At the PET-OMat-S+D3(BJ) (machine-learned potential) level, SbNTe (space group P21/c) (+1% biaxial strain in the (001) plane) (remark: doubtful: it relaxed to a cell whose proportions differ from the given one's by over 8%) shows an energy relative to the unstrained cell of 1.071 meV/atom and a mean in-plane stress, positive in tension of 0.032 GPa.
According to PBEsol+D3(BJ), α-beryllium oxide ([1$\bar{1}$00]–[11$\bar{2}$0] shear strain: +6.75%) has an energy relative to the unstrained cell of 15.21 meV/atom and a shear stress of 10.69 GPa.
At the GGA-PBEsol level, SiGeN$_{2}$O (space group P1) ((001) biaxial strain, ε = +0.75%) shows an energy relative to the unstrained cell of 0.958 meV/atom and a mean in-plane stress, positive in tension of 1.694 GPa.
At the PET-OMat-S (machine-learned potential) level, C49 titanium disilicide (space group Cmcm) (+4.5% strain applied along the [001] axis) shows an energy relative to the unstrained cell of 18.84 meV/atom and a uniaxial stress, positive in tension of 9.384 GPa.
According to GGA-PBEsol, ZnS (space group P3m1) (+5.4% shear strain between [0001] and [1-100]) has an energy relative to the unstrained cell of 5.120 meV/atom and a shear stress of 1.580 GPa.
At the EAM (force field) level, Al$_{2}$Pd (space group Fm$\bar{3}$m) ([110]–[001] shear strain: +2.25%) shows an energy relative to the unstrained cell of -1.265 meV/atom and a shear stress of -0.961 GPa.
According to r²SCAN, CaIn$_{2}$O$_{4}$ (calcium indate) (space group Fd$\bar{3}$m) ((001) biaxial strain, ε = -2.4%) has an energy relative to the unstrained cell of 6.085 meV/atom and a mean in-plane stress, positive in tension of -2.917 GPa.
At the r²SCAN level, Mg3ZnO4 (space group Cmmm) (+1.2% biaxial strain in the (001) plane) shows an energy relative to the unstrained cell of 3.026 meV/atom and a mean in-plane stress, positive in tension of 4.463 GPa.
At the r²SCAN level, NaYSeTe (space group I212121) (+0.8% biaxial strain in the (001) plane) shows an energy relative to the unstrained cell of 0.650 meV/atom and a mean in-plane stress, positive in tension of 0.399 GPa.
According to GFN1-xTB (tight binding), Si$_{3}$GeSn$_{2}$ (space group P3m1) ((0001) biaxial strain, ε = -0.75%) has an energy relative to the unstrained cell of 1.141 meV/atom and a mean in-plane stress, positive in tension of -0.854 GPa.
At the PBEsol+U level, chalcopyrite zinc tin arsenide (-0.8% strain applied along the [001] axis) shows an energy relative to the unstrained cell of 0.296 meV/atom and a uniaxial stress, positive in tension of -0.475 GPa.
According to GGA-PBEsol, AgCuAl2Te4 (space group I-4) (+2% biaxial strain in the (100) plane) has an energy relative to the unstrained cell of 4.206 meV/atom and a mean in-plane stress, positive in tension of 1.174 GPa.